We ran r2SCAN+rVV10 on rescaled r2SCAN geometries on O bound to the C vacancy in CNTi$_{2}$ (I4$_{1}$/amd, tetragonal) (remark: not checked against measurements; the lowest interstitial has a host atom off its site, which may take a high barrier to reach; in the undisturbed crystal it would dissolve less, bind to vacancies much more strongly and perhaps move faster; the lone vacancy reconstructs, with one N atom moved from its own site to a site of C) and found that its log₁₀(N$_{vac}$/N$_{host}$) for a trapped O fraction of 0.5 at T = 100 °C is -77.6, its log₁₀(N$_{vac}$/N$_{host}$) for a trapped O fraction of 0.5 at T = 400 °C is -42.9 and its log₁₀(N$_{vac}$/N$_{host}$) for a trapped O fraction of 0.5 at T = 800 °C is -26.8. We ran r2SCAN+rVV10 on rescaled r2SCAN geometries on O bound to the N vacancy in titanium tantalum nitride (TiTaN$_{2}$) (I4$_{1}$/amd, tetragonal) (remark: not checked against measurements; the real crystal is probably full of vacancies, unlike this ideal one) and found that its log₁₀(N$_{vac}$/N$_{host}$) for a trapped O fraction of 0.5 at T = 100 °C is -56.1, its log₁₀(N$_{vac}$/N$_{host}$) for a trapped O fraction of 0.5 at T = 400 °C is -31.5 and its log₁₀(N$_{vac}$/N$_{host}$) for a trapped O fraction of 0.5 at T = 800 °C is -20.1.